First-principles data

Compound, Space group, System, Method, Remark, Result
wurtzite AlN, P63mc, "vacancy of N, charge +3", DFT-r2SCAN, such values missed their lab check, "mean initial-state N 1s binding energy shift from the pristine crystal for 3 atoms at 3.1 Å from the defect centre, 3rd highest in value of 3 inequivalent sets there 1.45 eV; initial-state N 1s core-level binding-energy shift relative to the perfect crystal, averaged over 5 atoms 3.1 Å from the defect center (2nd highest value among 3 site types at that distance) 1.66 eV; N 1s E_B(defective) − E_B(pristine), initial state only, 3-atom average for the highest-valued of 3 kinds of site at 3.1 Å from the defect centre 1.79 eV; initial-state N 1s core-level binding energy shift relative to the pristine crystal for an atom 4.8 Å from the defect center 1.89 eV"
reaction AlH3(N(CH3)3)* → AlH2(N(CH3)3)* + H* on Al/Ni-terminated NiAl(110) precovered with 3.2 CH2CHCH2 per nm², -, surface cell area 0.94 nm², RPBE//rev-vdW-DF2, -, "E_a from the adsorbed reactant 0.18 eV; transition-state energy relative to the gas-phase reactant 0.09 eV; TS energy shift, covered minus clean surface, gas-referenced 1.05 eV"
baddeleyite-type hafnium oxide, -, "Si_Hf, isotropic average, charge-neutral defect, Si displaced from the lattice site after relaxation", HSE06 (partly with r2SCAN force constants) + T-matrix and Boltzmann transport, the same calculation in r2SCAN missed its lab check; the host's anharmonic force constants fit less well than usual, "defect concentration giving Δκ_L/κ_L,0 = −10% at 300 K 2.7e+19 cm⁻³; defect concentration giving Δκ_L/κ_L,0 = −50% at 300 K 4e+20 cm⁻³"
perovskite SrTiO3 with 1 Y for Ti and 1 F for O in 8 formula units, -, "lowest arrangement found, stress-free, space group P1, pseudocubic axes a ≤ b ≤ c", DFT (LDA), the same calculation in PBEsol on the r2SCAN+rVV10 structure missed its lab check, high-frequency dielectric constant along a 5.60; electronic dielectric constant ε_∞ along b 5.55; ε^∞_cc 5.30
gaseous Ge2H4, -, name: digermene, r2SCAN-D4//ωB97X-D3(BJ), not checked against measurements, ionization energy (adiabatic) 7.83 eV; vertical electron affinity 0.67 eV; EA_adiab 1.63 eV; VDE of the anion 1.97 eV
tetragonal copper dialuminide, I4/mcm, "interstitial He diffusion, at 1 bar He, parallel to [001] (fastest direction), dilute-solution model ignoring compound formation", PBEsol + harmonic transition-state theory on rescaled r2SCAN geometries and vibrations, not checked against measurements, log10 permeability in atoms/(m·s) at 100 °C -23.3; log10 permeability in atoms/(m·s) at 400 °C -5.7; log10 permeability in atoms/(m·s) at 800 °C 2.5
LiTaO3, R3c, "LiNbO3-type structure, in shear on (01-12) along [01-1-1], other stresses relaxed", HSE06 on r2SCAN geometries, the same calculation in r2SCAN missed its lab check, ideal shear strength τ_max (estimated at the strain where the r2SCAN stress peaks) 10.6 GPa
clean (111) surface of copper, -, "reaction [C2H3O2]* + MoCl5 → Cl* + [C2H3O2]MoCl4* at a full inhibitor layer of acetic acid (bound by AcOH → C2H3O2* + ½ H2; 6.7 per nm²), less one molecule per cell,, supercell area 1.48 nm², p_gas = 10 Pa", transition-state theory on rev-vdW-DF2//r2SCAN+rVV10, "not checked against measurements; from a constrained structure, not a true saddle; the adsorbed precursor is ionized, so this holds only at about one per cell; the rate leaves out the wait in a deeper state, so may be far too fast; the top may be a constrained point on the way into the layer; with estimated vibrations", "lg(k/s⁻¹) for the reaction starting from the adsorbed state, 400 °C 7.0"